Simulation summary

| compound | space group | method | result |
|---|---|---|---|
| stannite-type Cu₂HgSiTe₄ | - | Boltzmann equation in r2SCAN+rVV10 | fractional contribution of intermode tunnelling to κph at room temperature from the phonon Boltzmann equation in r2SCAN 3.21 %; max/min LTC anisotropy at room temperature (DFT-r2SCAN + BTE) 1.27; lattice thermal conductivity along the least conductive direction at room temperature (BTE, r2SCAN) 2.21 W m⁻¹ K⁻¹; average frequency-normalised phonon linewidth at room temperature (Boltzmann transport, r2SCAN) 2.16 %; direction-averaged lattice thermal conductivity κL at room temperature from dispersion-corrected r2SCAN 2.61 W m⁻¹ K⁻¹ |
| trigonal LiSrLaF₆ | P3, #143 | AMSET (on r2SCAN's bands) | electron mobility in the photodiode 0.1 cm²/(V s); hole drift mobility in the photodiode 0.9 cm²/(V s) |
| monoclinic Ca₂YNbO₆(113̄) slab | P2₁/c, #14 | r2SCAN meta-GGA | surface formation energy 1.22 J m-2 |
| tetragonal Pr₃Mo₂N₆ | I4/mmm, #139 | r2SCAN meta-GGA | E_f -1.17 eV atom⁻¹ |